Q: What does MS0 give for InSc2S (space group R-3m) (uniaxial strain ∥ [1-100]: +3%)?
A: The DOS near E_F (about ±0.2 eV) is 0.465 states/eV per atom and the ⟨v_F⟩ is 4.143 10⁵ m/s.

Task: estimate the mBEEF result for CdI2-type TiTe2 (-3% (11-20) biaxial strain).
Answer: DOS near E_F (about ±0.2 eV) 0.414 states/eV per atom and ⟨v_F⟩ 4.419 10⁵ m/s

Task: estimate the r2SCAN+rVV10 result for Ni2Co3Mo5 (space group Cm) (under an applied pressure of 10 GPa).
Answer: DOS near E_F (about ±0.2 eV) 1.039 states/eV per atom

Q: What does vdW-DF give for CuNi2Rh3 (space group P3m1)?
A: The DOS near E_F (about ±0.2 eV) is 1.477 states/eV per atom, the spin polarization ratio near the Fermi energy is -17.44 % and the max. atomic spin moment m_s is 0.728 μB.

Task: estimate the SCAN result for CoMo2 (space group I4/mcm).
Answer: DOS near E_F (about ±0.2 eV) 0.967 states/eV per atom

Task: estimate the rev-vdW-DF2 result for Ti3STe5 (space group P3m1).
Answer: DOS near E_F (about ±0.2 eV) 0.508 states/eV per atom

Task: estimate the GGA-PBEsol result for CsCl-type IrHf.
Answer: DOS near E_F (about ±0.2 eV) 0.867 states/eV per atom and ⟨v_F⟩ 6.025 10⁵ m/s

Task: estimate the GGA-PBEsol result for RuAg2Cu3 (space group P3m1).
Answer: DOS near E_F (about ±0.2 eV) 0.638 states/eV per atom and max. atomic spin moment m_s 0.411 μB

Task: estimate the r2SCAN+D3(BJ)-ATM result for Pd5VSi (space group P4/mmm) (constrained to the TiPd5Si lattice).
Answer: DOS near E_F (about ±0.2 eV) 0.322 states/eV per atom, spin polarization ratio near the Fermi energy 55.78 % and max. atomic spin moment m_s 1.753 μB

Q: What does r²SCAN give for Al3Cu3Ag (space group I4mm)?
A: The DOS near E_F (about ±0.2 eV) is 0.191 states/eV per atom.

Task: estimate the SCAN result for Cu3Ag (space group Pmmn).
Answer: DOS near E_F (about ±0.2 eV) 0.288 states/eV per atom

Task: estimate the DFT-LDA result for Co8W (space group I4/mmm).
Answer: DOS near E_F (about ±0.2 eV) 1.372 states/eV per atom, spin polarization ratio near the Fermi energy -50.84 % and max. atomic spin moment m_s 1.214 μB

Q: What does r²SCAN give for Ni2PdSn (space group Ama2) (at 4 GPa)?
A: The DOS near E_F (about ±0.2 eV) is 0.491 states/eV per atom.

Task: estimate the r²SCAN result for InHf4C2As (space group P-6m2).
Answer: DOS near E_F (about ±0.2 eV) 0.368 states/eV per atom

Task: estimate the r²SCAN result for Au2CuBi (space group P4/mmm).
Answer: DOS near E_F (about ±0.2 eV) 0.274 states/eV per atom and ⟨v_F⟩ 8.925 10⁵ m/s

Task: estimate the r²SCAN result for Co4PtAl3 (space group P4mm).
Answer: DOS near E_F (about ±0.2 eV) 0.517 states/eV per atom, spin polarization ratio near the Fermi energy -40.49 % and max. atomic spin moment m_s 2.063 μB

Q: What does r²SCAN give for Hf5C4P (space group Immm)?
A: The DOS near E_F (about ±0.2 eV) is 0.146 states/eV per atom, the VRH shear modulus G is 168.2 GPa, the isotropic Young's modulus in the Voigt–Reuss–Hill (VRH) scheme is 400.4 GPa, the ν_H is 0.191, the polycrystalline longitudinal sound velocity is 6.085 km/s and the transverse sound velocity v_t of the polycrystalline aggregate is 3.762 km/s.

Task: estimate the GGA-PBEsol result for Pt3Ru (space group Pm-3m).
Answer: DOS near E_F (about ±0.2 eV) 1.483 states/eV per atom, ⟨v_F⟩ 3.398 10⁵ m/s, VRH shear modulus G 121.6 GPa, isotropic Young's modulus in the Voigt–Reuss–Hill (VRH) scheme 321.7 GPa, C11 420.9 GPa and C12 244.6 GPa

Task: estimate the GGA-PBEsol result for Nb3Ta5 (space group P4/mmm).
Answer: DOS near E_F (about ±0.2 eV) 1.352 states/eV per atom

Q: What does HSEsol give for GaAlCo4La4 (space group C2) (constrained to the La4Ru4AlGa lattice)?
A: The DOS near E_F (about ±0.2 eV) is 0.539 states/eV per atom.

Q: What does r²SCAN give for Co3Ba2O5 (space group Immm)?
A: The DOS near E_F (about ±0.2 eV) is 0.134 states/eV per atom, the spin polarization ratio near the Fermi energy is -53.28 % and the max. atomic spin moment m_s is 2.583 μB.

Task: estimate the r²SCAN result for AgY3O (space group P4/mbm) (constrained to the Y3CuO lattice).
Answer: DOS near E_F (about ±0.2 eV) 0.631 states/eV per atom

Task: estimate the SG4 result for PdLaSi2 (space group Cmcm) (+2.25% (001) biaxial strain).
Answer: DOS near E_F (about ±0.2 eV) 0.445 states/eV per atom

Task: estimate the r²SCAN result for SnAu4K4Ge (space group C2).
Answer: DOS near E_F (about ±0.2 eV) 0.227 states/eV per atom

Q: What does DFT-LDA give for Ag3Cu3Ti2 (space group Pmm2) (+1.2% (001) biaxial strain)?
A: The DOS near E_F (about ±0.2 eV) is 0.732 states/eV per atom.

Q: What does MS2 give for In2GaP2As (space group Immm) (at 15 GPa)?
A: The DOS near E_F (about ±0.2 eV) is 0.428 states/eV per atom.

Task: estimate the r2SCAN-L result for Hf (space group R-3m).
Answer: DOS near E_F (about ±0.2 eV) 0.977 states/eV per atom and ⟨v_F⟩ 3.713 10⁵ m/s

Task: estimate the r2SCAN+SOC result for Sc3AsS (space group P21/m).
Answer: DOS near E_F (about ±0.2 eV) 0.544 states/eV per atom

Task: estimate the DFT-LDA result for BiHfMg2O6 (space group R3) (-2.4% (0001) biaxial strain).
Answer: DOS near E_F (about ±0.2 eV) 0.474 states/eV per atom

Task: estimate the WC result for CrCs2Br6 (space group Fm-3m).
Answer: DOS near E_F (about ±0.2 eV) 1.315 states/eV per atom, spin polarization ratio near the Fermi energy 62.08 % and max. atomic spin moment m_s 2.324 μB

Q: What does GGA-PBEsol give for Pd6MnTa (space group P4/mmm)?
A: The DOS near E_F (about ±0.2 eV) is 0.351 states/eV per atom, the spin polarization ratio near the Fermi energy is 31.87 %, the max. atomic spin moment m_s is 3.941 μB, the orbital contribution to the magnetic moment of the most magnetic element is 0.018 μB, the VRH shear modulus G is 94.63 GPa and the isotropic Young's modulus in the Voigt–Reuss–Hill (VRH) scheme is 246.3 GPa.

Task: estimate the HSE result for Cu5Zn4Tl (space group P4/mmm).
Answer: DOS near E_F (about ±0.2 eV) 0.208 states/eV per atom